First-principles data

Calculations on BaBi2O4 (space group Cmcm) with r²SCAN yield an average volume per atom of 17.4 Å³/atom.

Calculations on MnTi4 (space group I4/m) with vdW-DF-C09 (remark: doubtful: it includes the strain energy of another functional's geometry) yield an E_form of -0.13 eV/atom.

With GGA-PBEsol, we obtain for ZrAuZn4 (space group P6/mmm) (+1.6% biaxial strain in the (11-20) plane) a lowest zone-center optical phonon frequency (negative if imaginary) of 64.76 1/cm.

Calculations on KIrS2 (space group P-3m1) (on the lattice of KIrSe2) with GGA-PBEsol yield a calculated smallest direct gap of 1.318 eV.

With GGA-PBEsol, we obtain for AlN2Sc (space group C2/m) a calculated smallest direct gap of 2.469 eV.

With GGA-PBEsol, we obtain for AsIn4N2P (space group P-42m) (remark: metallic, and in good metals electrons carry most of the heat; the lattice part leaves out scattering by electrons, so may be too high) a lowest zone-center optical phonon frequency (negative if imaginary) of 66.53 1/cm, a Tr(κ_L)/3 at 300 K of 15.51 W m-1 K-1, a κ_lat ⊥ c at 300 K of 16.84 W m-1 K-1, a κ_L,c(300 K) of 12.86 W m-1 K-1 and a directionally averaged lattice thermal conductivity at 300 K without isotope scattering of 15.54 W m-1 K-1.

With SCAN0, we obtain for Mg3HgSe4 (space group P-43m) (on the lattice of Mg3HgS4) a calculated smallest direct gap of 3.559 eV.

With GGA-PBEsol, we obtain for PtSi2V2 (space group P4/mbm) a lowest zone-center optical phonon frequency (negative if imaginary) of 87.19 1/cm, a phonon-limited basal-plane resistivity at 300 K of 64.05 uOhm cm, a 300 K lattice-scattering resistivity along c of 49.45 uOhm cm, an electron-phonon coupling strength λ of 0.422 and a mean free path l_e of conduction electrons at 300 K of 3.344 nm.

Calculations on Al5P4Sb (space group R3m) ((0001) in-plane biaxial strain of +0.5%) with r²SCAN yield a lattice strain perpendicular to the (0001) planes of -0.241 %.

With HSE, we obtain for Ta3In (space group Pm-3n) (remark: doubtful: it includes the strain energy of another functional's geometry) a relative energy E_rel (reference: P4/mmm structure) of 103.5 meV atom⁻¹.

Calculations on Si7C (space group Amm2) with MS0 yield a DOS within ~0.2 eV of E_F of 0.043 states/eV per atom.

Calculations on AlGaIn3N5 (space group R3m) (+3% biaxial (10-10) strain at constant perpendicular cell length) with B3LYP yield a calculated smallest direct gap of 1.210 eV, an energy difference ΔE with respect to the unstrained lattice of 26.90 meV atom⁻¹ and a half-trace of the in-plane stress tensor (compression negative) of 9.575 GPa.

With HSE, we obtain for Cd2Mg2SSe3 (space group P3m1) a lowest zone-center optical phonon frequency (negative if imaginary) of 33.47 1/cm.

With HSE, we obtain for indium disilicate (space group C2/m) (-1% axial strain in the [001] direction) a maximum distance from O to its first-shell neighbors of 1.632 Å and a mean transverse strain ε_trans of 0.343 %.

With WC, we obtain for CdH6Pt (space group R-3) a Voigt–Reuss–Hill shear modulus of 12.99 GPa, a Hill-averaged Young's modulus of 34.95 GPa, an elastic stiffness coefficient c11 of 66.44 GPa, an elastic stiffness coefficient c12 of 20.06 GPa and an elastic stiffness coefficient c13 of 19.81 GPa.

Calculations on rhombohedral tricalcium silicate with r²SCAN yield an a of 7.119 Å, a unit-cell edge length c of 25.14 Å, a calculated density of 3.092 g/cm3, an average distance from each atom to its closest neighbor of 1.952 Å, a minimum first-shell coordination distance d_min of Si of 1.619 Å and a maximum distance from Si to its first-shell neighbors of 1.657 Å. Experimentally, Ca3SiO5 (R3m) has a = 7, c = 25 Å (pseudo-rhombohedral, hexagonal cell) and a density of 3.02 g/cm³ (hatrurite, X-ray density).

With TASK, we obtain for AgLi2LaP2 (space group P-3m1) (-1.5% uniaxial strain along [0001]) a calculated smallest direct gap of 1.127 eV.

With HISS+SOC, we obtain for InAl2NAs2 (space group Imm2) (on the lattice of InAl2NP2) a calculated smallest direct gap of 1.556 eV.

Calculations on Mo5Ta3 (space group Im-3m) with vdW-DF3-opt1 (remark: doubtful: it includes the strain energy of another functional's geometry) yield an E_form of -0.16 eV/atom.

With DFT-LDA, we obtain for SbNbO4 (space group P21/c) (remark: doubtful: it includes the strain energy of another functional's geometry) an E_form of -2.36 eV/atom.

With PET-OMAD-S (machine-learned potential), we obtain for tungsten digermanide (space group I4/mmm) an elastic stiffness coefficient c44 of 136.1 GPa, a ν_VRH of 0.202, a longitudinal acoustic velocity (polycrystalline average) of 5.516 km s⁻¹, a v_t (polycrystal) of 3.369 km s⁻¹ and a θ_D from elastic constants of 450.1 K.

Calculations on Cd3Hg2Se5 (space group R3m) ((10-10) in-plane biaxial strain of +0.5%) with GGA-PBEsol yield an average volume per atom of 28.5 Å³/atom.

Calculations on Br4InKTl2 (space group P2/m) with PET-MAD-S 1.6 (machine-learned potential) (remark: without LO-TO splitting) yield an ω_max(Γ) of 119 1/cm.

Calculations on RuPb2 (space group I4/mcm) with r²SCAN (remark: without LO-TO splitting) yield an ω_max(Γ) of 171 1/cm.